First-principles data

When tetragonal BaLa₅O₈ [I4̄, No. 82] is calculated with LDA, the density of states within about 0.4 eV of the Fermi level is 0.498 states/eV per atom.
When FePd4Zn [P4/mmm] (+2.4% shear strain between [110] and [001]) is calculated with r²SCAN (remark: not the ground state), the density of states within about 0.4 eV of the Fermi level is 0.522 states/eV per atom and the largest spin moment on one atom is 3.386 μB.
When Sn3Pb3C4Ge2 [Pmm2] is calculated with GGA-PBEsol, the density of states within about 0.4 eV of the Fermi level is 0.183 states/eV per atom.
When cubic TaTcIrAl [P4̄3m, No. 215] is calculated with MS1, the density of states within about 0.4 eV of the Fermi level is 0.225 states/eV per atom and the energy relative to the F-43m order is 34.13 meV/atom.
When triclinic FeMn₃Pd₃ [P1, No. 1] is calculated with HSE, the density of states within about 0.4 eV of the Fermi level is 0.404 states/eV per atom and the largest spin moment on one atom is 4.316 μB.
When trigonal Hf₄WSe₆Te₄ [P3m1, No. 156] is calculated with HSE03, the density of states within about 0.4 eV of the Fermi level is 0.219 states/eV per atom.
When rhombohedral Sb₄Al₃PAs₆ [R3m, No. 160] is calculated with GGA-PBEsol, the density of states within about 0.4 eV of the Fermi level is 0.227 states/eV per atom.
We ran WC on monoclinic Ti₆C₃N₂ [C2/m, No. 12] ((010) in-plane biaxial strain of -3%) and found that its density of states within about 0.4 eV of the Fermi level is 0.342 states/eV per atom.
We ran r²SCAN on IrCoPbO6 [P-31m] and found that its density of states within about 0.4 eV of the Fermi level is 0.472 states/eV per atom, its spin polarisation near the Fermi level is -45.37 %, its largest spin moment on one atom is 0.875 μB and its energy relative to the P312 order is 43.05 meV/atom.
When orthorhombic Ni₅In₂ [Cccm, No. 66] is calculated with LDA, the density of states within about 0.4 eV of the Fermi level is 1.016 states/eV per atom.
We ran HSE on trigonal Y₃As₂Bi [P3̄m1, No. 164] (ordering with P3m1 symmetry, 17% of pairs unlike) (remark: doubtful: a label or description may not fit the structure that was computed) and found that its density of states within about 0.4 eV of the Fermi level is 0.105 states/eV per atom.
We ran r²SCAN on trigonal CSi₅ [P3̄m1, No. 164] and found that its density of states within about 0.4 eV of the Fermi level is 0.099 states/eV per atom.
We ran GGA-PBEsol on Hf3TiRh4As4 [Pm] (remark: doubtful: the average over energy may be far from the value at the Fermi level itself, and can even change the other way) and found that its density of states within about 0.4 eV of the Fermi level is 0.316 states/eV per atom.
We ran GGA-PBEsol on Fe14CoPb [Cmmm] (on the lattice of Fe14CoGa) and found that its density of states within about 0.4 eV of the Fermi level is 0.943 states/eV per atom, its spin polarisation near the Fermi level is 2.59 % and its largest spin moment on one atom is 2.273 μB.
We ran TM on trigonal Al₉In₃N₂ [P3̄m1, No. 164] (at the lattice parameters of Sc₉In₃N₂) and found that its density of states within about 0.4 eV of the Fermi level is 0.374 states/eV per atom.
We ran r²SCAN on monoclinic BaAgNiAl₅ [C2/m, No. 12] (uniaxial strain ∥ [010]: +1.5%, transverse dimensions constant) and found that its density of states within about 0.4 eV of the Fermi level is 0.300 states/eV per atom, its energy relative to the unstrained cell is 1.602 meV/atom and its uniaxial stress, positive in tension is 1.780 GPa.
We ran GGA-PBEsol on tetragonal ScU₃Cu₈Si₈ [I4mm, No. 107] ((001) in-plane biaxial strain of +4.5%, no out-of-plane cell relaxation) and found that its density of states within about 0.4 eV of the Fermi level is 1.170 states/eV per atom, its spin polarisation near the Fermi level is 66.07 %, its largest spin moment on one atom is 2.030 μB, its energy relative to the unstrained cell is 49.21 meV/atom and its mean in-plane stress, positive in tension is 10.53 GPa.
When ZrTiC2 [P-3m1] is calculated with r²SCAN, the density of states within about 0.4 eV of the Fermi level is 0.148 states/eV per atom, the shear modulus (Hill average) is 172.0 GPa, the Young's modulus (Hill average) is 416.8 GPa, the elastic constant C11 is 468.1 GPa, the elastic constant C12 is 125.5 GPa and the elastic constant C13 is 128.7 GPa.
We ran GGA-PBEsol on Pt7LiCu4 [Pmm2] (on the lattice of Ni7LiCu4) and found that its density of states within about 0.4 eV of the Fermi level is 0.508 states/eV per atom.
When monoclinic FeCoPd₄Cu₁₀ [C2/m, No. 12] (at the lattice parameters of FeCoPd₄Ni₁₀) is calculated with r²SCAN, the density of states within about 0.4 eV of the Fermi level is 0.511 states/eV per atom, the spin polarisation near the Fermi level is -37.53 % and the largest spin moment on one atom is 3.045 μB.
When rhombohedral Ba₂SrRu₃O₉ [R3̄m, No. 166] is calculated with GGA-PBEsol, the density of states within about 0.4 eV of the Fermi level is 0.588 states/eV per atom.
We ran HSE on RhSn2 [Cmce] (-1% biaxial strain in the (010) plane) and found that its density of states within about 0.4 eV of the Fermi level is 0.286 states/eV per atom, its energy relative to the unstrained cell is 2.943 meV/atom and its mean in-plane stress, positive in tension is -2.261 GPa.
When tetragonal GdSn₃ [P4/mmm, No. 123] (uniaxial strain ∥ [110]: -1%) is calculated with r²SCAN, the density of states within about 0.4 eV of the Fermi level is 0.500 states/eV per atom, the largest spin moment on one atom is 7.181 μB, the energy relative to the unstrained cell is 0.307 meV/atom and the uniaxial stress, positive in tension is -0.445 GPa.
We ran GGA-PBEsol on Ba2Mg4Cu2ZnCd [P4mm] (remark: doubtful) and found that its density of states within about 0.4 eV of the Fermi level is 0.607 states/eV per atom.